| formula | symmetry | case | functional | remark | result |
|---|---|---|---|---|---|
| amorphous Al2O3 with 7.2 OH per nm² | - | C atom (in a molecule with no bond to the surface; bonded to 3 H and Si; C-Si 1.86 Å; one of 2 alike) of intact adsorbed SiMe3Cl, coverage 0.90 per nm² | HSE06 ΔSCF on r2SCAN+rVV10 geometries | not checked against measurements; one small patch, and a learned potential made the glass; the surface is metastable, as it has a lower form; at best metastable, as a reacted form is lower | C 1s BE shift referenced to C attached to 3 H and one Si in chlorotrimethylsilane vapor -0.88 eV |
| amorphous InGaZnO4 with 6.9 OH per nm² | - | C atom (bonded to H, 2 C and Mg; C-C 1.42 Å, C-Mg 2.34 Å; one of 5 alike) of intact adsorbed MgCp2, coverage 0.86 per nm² | HSE06 ΔSCF on r2SCAN+rVV10 geometries | not checked against measurements; one small patch, and a learned potential made the glass; the surface is metastable, as it has a lower form; partly dissociated, with a bond stretched by over 18%; a bond of the surface opens | C 1s core-level shift with respect to C bound to H, 2 C and Mg in gas-phase magnesocene -1.40 eV |
| ZrO2(-111) (monoclinic, hydroxylated, bridging OH at 4.5 nm⁻²) | - | C atom (in C4H9S; bonded to 2 H and 2 C; one of 2 alike) of reacted BuSH (split into C4H9S (on Zr) and H (on O)), adsorption density 0.75 nm⁻² | PBEsol ΔSCF on r2SCAN+rVV10 geometries | not checked against measurements; other products may be lower | core-level C 1s binding-energy shift (relative to C bonded to 2 H and 2 C in gaseous BuSH, 1.52 and 1.53 Å from its heavy neighbours) -1.52 eV |
| amorphous SiO2 with 4.1 Si-CH3 per nm² | - | C atom (in a molecule with no bond to the surface; bonded to H, C and N; 1.4 Å below the adsorbate-free surface's top heavy atom) of intact adsorbed imidazole, coverage 0.69 per nm² | PBEsol ΔSCF on r2SCAN+rVV10 geometries | not checked against measurements; one small patch, and a learned potential made the glass | core-level C 1s binding-energy shift (relative to C bonded to H, C and N in gaseous imidazole, 1.37 and 1.37 Å from its heavy neighbours) -1.48 eV |
| hydroxylated monoclinic HfO2(-111), with 2.3 terminal OH and 2.3 bridging OH per nm² | - | C atom (bonded to 2 H, C and Ru; one of 2 alike) of intact adsorbed tricarbonyl(2,3-dimethylbutadiene)ruthenium, coverage 0.76 per nm² | r2SCAN ΔSCF on r2SCAN+rVV10 geometries | not checked against measurements | core-level C 1s binding-energy shift (relative to C bonded to 2 H, C and Ru in gaseous Ru(dmbd)(CO)3) -0.01 eV; initial-state part of the C 1s shift (relative to C bonded to 2 H, C and Ru in gaseous Ru(dmbd)(CO)3) 0.80 eV; final-state (screening) part of the C 1s shift (relative to C bonded to 2 H, C and Ru in gaseous Ru(dmbd)(CO)3) -0.81 eV |
| bare (0001)-oriented ruthenium surface | - | C atom (in C2H5; bonded to 3 H and C) of the adsorbed product of the step ZnEt2 → ZnEt* + Et*, adsorption density 0.99 nm⁻² | PBEsol ΔSCF on r2SCAN+rVV10 geometries | not checked against measurements; the product may have lower forms | C 1s XPS chemical shift from C bound to 3 H and one C in gas-phase Zn(C2H5)2, with the work function of the surface before adsorption added -0.83 eV |
| nitrogen-containing SiO2 on the ±(0001) surfaces of 4H-SiC | - | C atom (bonded to 1 O at 1.57 Å and 3 Si at 1.92 to 2.00 Å; 2.0 Å from the defect's centre; 0.8 Å into the 4H-SiC from the interface at the C face (000-1) of 4H-SiC) at interstitial H (charge +1; 0.8 Å into the amorphous SiO2 from the interface at the C face (000-1) of 4H-SiC) in a stack | r2SCAN ΔSCF on HSE06 geometries | atoms' shifts narrowly missed their lab check; one small model of the interface | C 1s CLS vs. the mean BE inside defect-free 4H-SiC 3.27 eV |
| bare (111)-oriented iridium surface | - | C atom (in C2H6In; bonded to 3 H and In; one of 2 alike) of the adsorbed product of the step InMe3 → InMe2* + Me*, adsorption density 0.98 nm⁻² | RPBE ΔSCF on r2SCAN+rVV10 geometries | not checked against measurements; the product may have lower forms | C 1s binding energy shift with respect to C bound to 3 H and one In in gaseous trimethylindium after addition of the adsorbate-free substrate's work function -1.26 eV |
| bare RuAl(110) surface | - | C atom (in C8H10O2Ru; bonded to 3 C and Ru; one of 2 alike) of reacted tricarbonyl(2,3-dimethylbutadiene)ruthenium (split into C8H10O2Ru (on Al and Ru) and CO (on Ru)), adsorption density 1.00 nm⁻² | PBEsol ΔSCF on r2SCAN+rVV10 geometries | not checked against measurements; other products may be lower; a charge-transfer final state, so the main line may lie higher | core-level C 1s binding-energy shift (relative to C bonded to 3 C and Ru in gaseous Ru(dmbd)(CO)3, after adding the adsorbate-free surface's work function) -1.85 eV |
| diamond cubic silicon | Fd-3m, #227 | (C_i–H_i) defect complex, charge +1, atom: C with 1 H at 1.10 Å and 3 Si at 1.80 to 1.92 Å, part of the defect | PBEsol ΔSCF on r2SCAN geometries | such values missed their lab check; one k-point can split like atoms by about 0.3 eV | C 1s core-level binding energy shift relative to substitutional C on the Si site in charge state 0 -0.51 eV |
| bare (110)-oriented molybdenum surface | - | C atom (in C4H4S; bonded to H and C, and to 3 Mo of the surface) of reacted thiophene (rearranged), adsorption density 0.89 nm⁻² | RPBE ΔSCF on r2SCAN+rVV10 geometries | not checked against measurements; other products may be lower | core-level C 1s binding-energy shift (relative to C bonded to H, C and S in gaseous thiophene, after adding the adsorbate-free surface's work function) -2.32 eV |
| bare W(110) | - | C atom (bonded to O and Mo, and to 3 W of the surface; one of 3 alike) of intact adsorbed Mo(CO)6, coverage 0.88 per nm² | PBEsol ΔSCF on r2SCAN+rVV10 geometries | not checked against measurements; at best metastable, as a reacted form is lower | chemical shift ΔE_b of the C 1s photoelectron line after adding the work function of the surface without adsorbates, taking C attached to O and Mo in gas-phase Mo hexacarbonyl as zero -3.69 eV |
| bare (111)-oriented rhodium surface | - | C atom (bonded to 3 H and N) of intact adsorbed MeNH2, adsorption density 1.01 nm⁻² | PBEsol ΔSCF on r2SCAN+rVV10 geometries | not checked against measurements | core-level C 1s binding-energy shift (relative to C bonded to 3 H and N in gaseous MeNH2, after adding the adsorbate-free surface's work function) -0.77 eV |
| bare NiAl(110) surface | - | C atom (bonded to O and Ni, and to Ni of the surface; one of 2 alike) of intact adsorbed Ni(CO)4, adsorption density 1.08 nm⁻² | PBEsol ΔSCF on r2SCAN+rVV10 geometries | not checked against measurements; partly dissociated, with a bond stretched by over 18%; at best metastable, as a reacted form is lower | ΔBE(C 1s) vs. C bonded to O and Ni in Ni(CO)4(g), bare-surface work function added -3.02 eV |
| bare TiN(100) | - | C atom (in C3H9Si; bonded to 3 H and Si; one of 2 alike) of reacted SiMe3Cl (split into C3H9Si (on N and Ti) and Cl (on Ti)), coverage 0.86 per nm² | r2SCAN ΔSCF on r2SCAN+rVV10 geometries | not checked against measurements; other products may be lower | ΔBE(C 1s) vs. C bonded to 3 H and Si in Me3SiCl(g) after adding Φ of the adsorbate-free surface -2.23 eV; initial-state part of the C 1s shift (relative to C bonded to 3 H and Si in gaseous SiMe3Cl, after adding the adsorbate-free surface's work function) -0.21 eV; final-state (screening) part of the C 1s shift (relative to C bonded to 3 H and Si in gaseous SiMe3Cl, after adding the adsorbate-free surface's work function) -2.02 eV |
| amorphous Si3N4 with 4.3 NH2 and 4.3 NH per nm² | - | C atom (bonded to H, O and C, and to N of the surface) of intact adsorbed butanal, coverage 0.86 per nm² | PBEsol ΔSCF on r2SCAN+rVV10 geometries | not checked against measurements; one small patch, and a learned potential made the glass; the surface is metastable, as it has a lower form; at best metastable, as a reacted form is lower | core-level C 1s binding-energy shift (relative to C bonded to H, O and C in gaseous butanal) -2.46 eV |